* Hf(NMe2)4 adsorbed on hydroxylated wurtzite ZnO(0001), with 5.6 bridging OH per nm², coverage 0.92 per nm², intact: HSE06-D3//r2SCAN+rVV10 (remark: not checked against measurements; the slab has an unscreened polarization field; a bond of the surface opens) binding energy to the surface (negative if bound) -3.30 eV
* Ni(dmap)2 adsorbed on Ni(111), dmap: 1-dimethylamino-2-propoxide: optB88-vdW//rev-vdW-DF2 (remark: the same calculation in rev-vdW-DF2 missed its lab check) ΔE_ads (negative for stable adsorption) -2.53 eV, ΔE_f (vs. Ni(s), CH4(g), H2O(g), NH3(g), H2(g)) 7.03 eV
* SiH4 adsorbed on bare anatase TiO2(101), coverage 0.86 per nm², intact: RPA+rSE@PBEsol//r2SCAN+rVV10 (remark: not checked against measurements) binding energy to the surface (negative if bound) -0.38 eV
* SiH3Cl on OH/H-terminated Si(100)-(2×1), one of each per dimer, with the OH groups all on one side of the dimer row, adsorbed without dissociation, 0.85/nm²: ωB97M-V//r2SCAN+rVV10 (remark: not checked against measurements) binding energy to the surface (negative if bound) -0.46 eV
* SiCl4 adsorbed on fluorinated bixbyite Y2O3(111), with 3.1 bridging F per nm², coverage 0.52 per nm², intact: ωB97M-V//r2SCAN+rVV10 (remark: not checked against measurements; at best metastable, as a reacted form is lower in r2SCAN+rVV10) binding energy to the surface (negative if bound) -1.79 eV
* B2H6 on bare, buckled-dimer Si0.5Ge0.5(100) with p(2×2) periodicity, adsorbed without dissociation, 0.82/nm²: HSE06-D3//r2SCAN+rVV10 (remark: the same calculation in r2SCAN+rVV10 missed its lab check; one random arrangement of the alloy) binding energy to the surface (negative if bound) -0.47 eV
* HF on Mo(110) with 7.1 preadsorbed F atoms per nm², slab area 1.12 × 10⁻¹⁴ cm² per cell: RPBE//rev-vdW-DF2 (remark: the same calculation in rev-vdW-DF2 missed its lab check on clean surfaces; the layer rearranges into a higher form than its reference, and a lower one may exist; an adsorbed state may be short-lived) ΔE_ads (negative for stable adsorption) 0.14 eV, weakening of adsorption relative to the clean surface (positive if weaker) 0.19 eV
* NH3 on trimethylsilylated α-cristobalite SiO2(101) (2.4 OSiMe3 and 2.4 OH per nm²), adsorbed without dissociation, 0.61/nm²: r2SCAN+rVV10 (remark: not checked against measurements; one of several forms of this termination) binding energy to the surface (negative if bound) -0.77 eV
* HfCp2Me2 adsorbed on 4H-SiC(0001), with one OH on each top Si atom, coverage 1.02 per nm², intact: HSE06-D3//r2SCAN+rVV10 (remark: not checked against measurements; an idealized termination) binding energy to the surface (negative if bound) -0.69 eV
* CH3OH/Al3Sc(111) with mixed Al/Sc termination: RPBE//rev-vdW-DF2 (remark: the same calculation in rev-vdW-DF2 missed its lab check) ΔE_ads (negative for stable adsorption) -0.41 eV, ΔE_f (vs. CH4(g), H2O(g), H2(g)) 0.88 eV
* pyridine adsorbed on bare cubic TaN(100), distorted, adsorbed without dissociation, 0.65/nm²: vdW-DF2 (remark: the same calculation in r2SCAN+rVV10 missed its lab check; the thin slab distorts; the surface is metastable, as it has a lower form) binding energy to the surface (negative if bound) -1.35 eV
* acetic acid adsorbed on a free monolayer of WSe2, adsorbed without dissociation, 0.66/nm²: r2SCAN+rVV10 (remark: not checked against measurements) binding energy to the surface (negative if bound) -0.31 eV